{"compound": "Cu-Al compound CuAl₂", "space_group": "I4/mcm, no. 140", "system": "He interstitial, under 1 bar of He, if no compound forms", "method": "r2SCAN", "remark": "not checked against measurements", "base-10 logarithm of the solid solubility of helium at 100 °C in atoms per matrix atom": -37.6, "base-10 logarithm of the solid solubility of helium at 400 °C in atoms per matrix atom": -23.7, "base-10 logarithm of the solid solubility of helium at 800 °C in atoms per matrix atom": -17.2}
{"compound": "Ni-Al compound NiAl", "space_group": "Pm3̄m, no. 221", "system": "interstitial Al", "method": "LAK + defect scattering theory", "remark": "not checked against measurements; a host atom left its site as it relaxed; may depend on the cell's size", "Δρ_0/c in the dilute limit [μΩ cm per at.%]": 12.2}
{"compound": "gas-phase reaction Mo((CH3)3CN)2Cl2 → Mo((CH3)3CN)(NH)Cl2 + CH3C(CH2)CH3", "method": "ωB97M(2)//PBE0-D3(BJ)", "remark": "not checked against measurements", "reaction enthalpy at 298 K [kJ mol⁻¹]": 113.7}
{"compound": "hydroxylated α-cristobalite SiO₂(101) with 4.9 single silanols per nm²", "system": "reaction O-H* + B2H6 → O-B2H5* + H2 (first ligand exchange), 1.63 nm² cell", "method": "r2SCAN+rVV10", "remark": "this method missed its lab check on barriers; a lower path may exist; other bonds change too", "E_a (relative to the adsorbed state) [eV]": 0.92, "E_TS − E(separated reactants) [eV]": 0.63, "E_b,rev referenced to the adsorbed products [eV]": 0.63, "overall barrier height, largest energy difference between any state and a later, higher one, counting desorption [eV]": 0.92}
{"compound": "a-Si₃N₄ with 4.3 NH₂/nm² and 4.3 NH/nm²", "system": "reaction N-H* + Ru(EtCp)(dmpd) → N-Ru(EtCp)* + Hdmpd (Ru(EtCp)(dmpd) = (2,4-dimethylpentadienyl)(ethylcyclopentadienyl)ruthenium) at a full inhibitor layer of acetylacetone (enol) (bound by Hacac + NH2* → C5H7O2* + NH3; 3.4 per nm²), less one molecule per cell,, 1.16 nm² cell, gas at 10 Pa", "method": "transition-state theory on r2SCAN+rVV10", "remark": "not checked against measurements; a higher saddle may lie on the way; from a constrained structure, not a true saddle; its edge-sharing tetrahedra may be unusually reactive; one patch of a glass that a learned potential made; the constraint may raise the top; the slab has a lower form; with estimated vibrations", "common logarithm of the rate coefficient for the reverse process (per second) at 250 °C": 12.9, "lg of the reactive collision probability at the surface at 250 °C": -25.1}
{"compound": "polar Pca2₁ orthorhombic HfO₂", "system": "(101) film at +2% biaxial strain, uniform polarization reversal through the tetragonal structure", "method": "r2SCAN+rVV10", "remark": "not checked against measurements", "ferroelectric switching barrier [meV per formula unit]": 64.5, "spontaneous polarization P_s (half the switched charge along c) [μC cm⁻²]": 48.7, "out-of-plane spontaneous polarization [μC cm⁻²]": 34.4}
{"compound": "a 5-layer stack of WS2 in AbA BaB AcA CaC AcA stacking", "system": "sites lettered from the bottom, anions in capitals", "method": "r2SCAN+rVV10", "remark": "not checked against measurements", "interlayer binding energy per interface [meV Å⁻²]": 22.63, "electrostatic potential offset between vacuum plateaus (top minus bottom) [mV]": -55.6, "out-of-plane dipole moment per unit area P_2D (positive upward) [pC/m]": -0.492}
{"compound": "dissociation of Ru(C₆H₆)(chd)* into Ru(C₆H₆)* and chd* on Ru(0001)", "system": "chd: 1,3-cyclohexadiene", "method": "optB88-vdW//rev-vdW-DF2", "remark": "the same calculation in rev-vdW-DF2 missed its lab check; the path may rise further; only an estimate, as no saddle converged", "reaction barrier measured from the adsorbed reactant [eV]": 1.49, "E_TS relative to the gas-phase reactant [eV]": -0.16}
{"compound": "hydroxylated α-Al2O3(1-102), with 4.1 terminal OH and 4.1 bridging OH per nm²", "system": "etch step *Al + *OH + HBr(g) → *Al-Br + H2O(g) (HBr turning OH into H2O), 1.22 nm² cell", "method": "rev-vdW-DF2//r2SCAN+rVV10", "remark": "not checked against measurements", "reaction energy at infinite separation of both reactants and products [eV]": -0.01, "E_rxn at the best site found, isolated reactants to isolated products [eV]": -0.32, "ΔE_rxn (separated reactants → adsorbed products, before desorption) [eV]": -1.40}
{"compound": "polar orthorhombic (Pca21) Hf₀.₅Zr₀.₅O₂ with Be on 3.12% of the cation sites and compensating vacancies on 1.56% of the O sites", "system": "stress-free, one quasi-random Zr16Hf15BeO63 cell", "method": "r2SCAN", "remark": "not checked against measurements", "average high-frequency dielectric constant ε_∞": 4.78}
{"compound": "amorphous In-Ga-Zn oxide (In:Ga:Zn = 5:1:3)", "system": "In atom (neighbours O at 2.11, 2.18, 2.18, 2.27 and 2.38 Å; H at 1.76 Å; nearest metal Zn at 2.98 Å; 1.76 Å from the defect) at interstitial H (charge -1; as H on metal; nearest metals In at 1.8 Å, Ga at 2.0 Å, Ga at 2.6 Å, Zn at 2.8 Å and In at 3.4 Å)", "method": "r2SCAN", "remark": "such values missed their lab check, which had only other elements; a learned potential made the glass; usually not the lowest form at this charge", "¹¹⁵In quadrupolar coupling constant C_Q [MHz]": -287, "EFG asymmetry parameter η": 0.34}
{"compound": "a-InGaZnO₄ (cooling rate 3 K/ps)", "system": "O atom (bonded to 2 In and 2 Zn at 2.02 to 2.20 Å), defect-free, quenched sample 3", "method": "LAK on r2SCAN geometries", "remark": "such values missed their lab check; a learned potential made the glass", "nuclear quadrupole coupling constant C_Q of ¹⁷O [MHz]": 1.30}
{"compound": "gaseous Si(OMe)3", "system": "name: trimethoxosilicon", "method": "binary-encounter-Bethe (BEB) theory on Hartree-Fock orbitals with an ωB97M-V threshold", "remark": "not checked against measurements", "electron-impact ionisation rate coefficient for Maxwellian electrons at kT = 2 eV [m³/s]": 4.1e-16, "electron-impact ionisation rate coefficient for Maxwellian electrons at kT = 3 eV [m³/s]": 2.7e-15, "electron-impact ionisation rate coefficient for Maxwellian electrons at kT = 5 eV [m³/s]": 1.7e-14, "electron-impact ionisation rate coefficient for Maxwellian electrons at kT = 10 eV [m³/s]": 9.1e-14}
{"compound": "short-circuited IrAl/PbTiO₃/IrAl (001) heterostructure with Ir-terminated IrAl and with PbTiO₃ in the tetragonal P4mm phase", "system": "16 cation planes thick, ending in TiO2 below and PbO above, CsCl-type IrAl strained to fit the film, abrupt single-domain model, polarized toward the top interface, planes counted from the interface that the polarization points away from", "method": "r2SCAN+rVV10", "remark": "not checked against measurements; the electrode is strained by up to 8.3%", "DOS at the Fermi level in cation layer 13 [per eV per cation]": 0.00098, "DOS at the Fermi level in cation layer 14 [per eV per cation]": 0.0020, "DOS at the Fermi level in cation layer 15 [per eV per cation]": 0.026, "DOS at the Fermi level in cation layer 16 [per eV per cation]": 0.095}
{"compound": "pristine (111) face of Cu₂O", "system": "ordered monolayer of the phosphonic acid C12H24F3O3P (R-PO(OH)2 → RPO3H* + H*, R = 12,12,12-trifluorododecyl, H* on a surface anion), 3.23 molecules per nm², 1 per cell", "method": "rev-vdW-DF2", "remark": "a non-stoichiometric surface may be more stable; includes a rearrangement of the surface", "number of tail bonds in the gauche conformation [per cell]": 0, "average number of molecule–surface bonds [per molecule]": 1, "O–Cu adsorption bond length (O of the molecule, Cu of the surface) [Å]": 1.85}
{"compound": "Ti–Zr pair (neutral atoms, isolated)", "system": "lowest electronic state found, head-on collision, by centre-of-mass energy", "method": "scalar-relativistic MP2", "remark": "not checked against measurements; far from CCSD(T), as second order isn't enough", "r_min at 10 eV [Å]": 1.430, "r_min at 30 eV [Å]": 1.261}